Simulation summary

β-Si3N4(0001) (NH2: 6.0 nm⁻², NH: 6.0 nm⁻²), gain peak (mostly the antisymmetric N-H stretch of hydrogen-bonded NH2 bonded to Si) in the infrared difference spectrum (after less before, reacting groups only, field normal to the surface, 20 cm-1 line width) of the step N-H* + Ru(EtCp)(dmpd) → N-Ru(EtCp)* + Hdmpd (dmpd = 2,4-dimethylpentadienyl), 1.5 nm² supercell by r2SCAN+rVV10 (remark: not checked against measurements; the product may have lower forms) => increase in infrared intensity per cell (equivalent single line of the same height) 16 km/mol
hydroxylated hexagonal La2O3(0001) at a coverage of 10.0 OH per nm², gain peak (mostly the O-H stretch of weakly hydrogen-bonded OH bonded to three La; the highest in wavenumber of 3 such) in the infrared difference spectrum (after less before, reacting groups only, field normal to the surface, 20 cm-1 line width) of the step O-H* + HfCl4 → O-HfCl3* + HCl, 1.2 nm² supercell by r2SCAN+rVV10 (remark: not checked against measurements; one of several forms of this termination; the product may have lower forms) => increase in infrared intensity per cell (equivalent single line of the same height) 12 km/mol
bare Al(111) surface, gain peak (mostly the antisymmetric C-H stretch of CH3 bonded to N; the 5th highest in wavenumber of 5 such) in the infrared difference spectrum (after less before, reacting groups only, field normal to the surface, 20 cm-1 line width) of the step Hf(NMe2)4 → Hf(NMe2)3* + NMe2*, 1.1 nm² supercell by r2SCAN+rVV10 (remark: not checked against measurements; the product may have lower forms) => increase in infrared intensity per cell (equivalent single line of the same height) 39 km/mol
Mo(110) with a (2×1) half-layer of O in threefold hollows, gain peak (mostly the symmetric N-H stretch of NH2 bonded to Mo and N) in the infrared difference spectrum (after less before, reacting groups only, field normal to the surface, 20 cm-1 line width) of the step N2H4 → NHNH2* + H* (N2H4 dissociates at a bond to H), 1.1 nm² supercell by r2SCAN+rVV10 (remark: not checked against measurements; the product may have lower forms) => increase in infrared intensity per cell (equivalent single line of the same height) 1.5 km/mol
α-cristobalite SiO2(101) with a single-silanol density of 4.9 nm⁻², gain peak (mostly the O-H stretch of hydrogen-bonded OH bonded to Si; the higher in wavenumber of 2 such) in the infrared difference spectrum (after less before, reacting groups only, field normal to the surface, 20 cm-1 line width) of the step O-SiMe3* + SiH2(NEt2)2 → O-SiH2(NEt2)* + SiMe3(NEt2) (earlier: SiMe3(NMe2) binds at O-H and loses NMe2 as HNMe2), 1.6 nm² supercell by r2SCAN+rVV10 (remark: not checked against measurements; the product may have lower forms) => increase in infrared intensity per cell (equivalent single line of the same height) 20 km/mol
Si(100)-(2×1) with 0.5 ML OH and 0.5 ML H (one of each on every dimer, OH all on one side of the row), gain peak (mostly the antisymmetric C-H stretch of CH3 bonded to Si) in the infrared difference spectrum (after less before, reacting groups only, field normal to the surface, 20 cm-1 line width) of the step O-H* + SiMe3(NMe2) → O-SiMe3* + HNMe2, 1.2 nm² supercell by r2SCAN+rVV10 (remark: not checked against measurements; the product may have lower forms) => increase in infrared intensity per cell (equivalent single line of the same height) 16 km/mol
W(110) with a (2×1) half-layer of O in threefold hollows, gain peak (mostly the umbrella of CH3 bonded to Si) in the infrared difference spectrum (after less before, reacting groups only, field normal to the surface, 20 cm-1 line width) of the step SiMe3(NMe2) → SiMe3* + NMe2*, 1.1 nm² supercell by r2SCAN+rVV10 (remark: not checked against measurements; the product may have lower forms) => increase in infrared intensity per cell (equivalent single line of the same height) 13 km/mol
Si0.5Ge0.5(100) with every dimer's Si capped by OH and its Ge by H, the OH groups on alternate sides of the row, gain peak (mostly the antisymmetric deformation of CH3 bonded to N; the higher in wavenumber of 2 such) in the infrared difference spectrum (after less before, reacting groups only, field normal to the surface, 20 cm-1 line width) of the step O-H* + Hf(NMe2)4 → O-Hf(NMe2)3* + HNMe2, 1.2 nm² supercell by r2SCAN+rVV10 (remark: not checked against measurements; one random arrangement of the alloy; the product may have lower forms) => increase in infrared intensity per cell (equivalent single line of the same height) 13 km/mol
bare (-111) surface of monoclinic HfO2, gain peak (mostly the rock of CH3 bonded to N; the lower in wavenumber of 2 such) in the infrared difference spectrum (after less before, reacting groups only, field normal to the surface, 20 cm-1 line width) of the step SiMe2(NMe2)2 → SiMe2(NMe2)* + NMe2*, 1.3 nm² supercell by r2SCAN+rVV10 (remark: not checked against measurements; the product may have lower forms) => increase in infrared intensity per cell (equivalent single line of the same height) 1.3 km/mol
bare Rh(111), gain peak (mostly the antisymmetric C-H stretch of CH3 bonded to C; the higher in wavenumber of 2 such) in the infrared difference spectrum (after less before, reacting groups only, field normal to the surface, 20 cm-1 line width) of the step ZnEt2 → ZnEt* + Et*, 1.0 nm² cell by r2SCAN+rVV10 (remark: not checked against measurements; the product may have lower forms) => increase in infrared intensity per cell (equivalent single line of the same height) 20 km/mol
OH-terminated amorphous InGaZnO4 (6.9 OH nm⁻²), gain peak (mostly the O-H stretch of hydrogen-bonded OH bonded to Ga and In) in the infrared difference spectrum (after less before, reacting groups only, field normal to the surface, 20 cm-1 line width) of the step O-H* + HfCl4 → O-HfCl3* + HCl, 1.2 nm² supercell by r2SCAN+rVV10 (remark: not checked against measurements; one small patch, and a learned potential made the glass; the product may have lower forms) => increase in infrared intensity per cell (equivalent single line of the same height) 16 km/mol
Ge(111) with each topmost Ge atom capped by a single H, gain peak (mostly the Ge-H stretch of GeH bonded to three Ge; the higher in wavenumber of 2 such) in the infrared difference spectrum (after less before, reacting groups only, field normal to the surface, 20 cm-1 line width) of the step Ge-H* + SiMe3(NMe2) → Ge-SiMe3* + HNMe2, 1.2 nm² supercell by r2SCAN+rVV10 (remark: not checked against measurements; the product may have lower forms) => increase in infrared intensity per cell (equivalent single line of the same height) 36 km/mol
bare Au(111) surface, gain peak (mostly the umbrella of CH3 bonded to Si) in the infrared difference spectrum (after less before, reacting groups only, field normal to the surface, 20 cm-1 line width) of the step SiMe3(NMe2) → SiMe3* + NMe2*, 1.2 nm² supercell by r2SCAN+rVV10 (remark: not checked against measurements; the real surface's full reconstruction is left out; the product may have lower forms) => increase in infrared intensity per cell (equivalent single line of the same height) 1.2 km/mol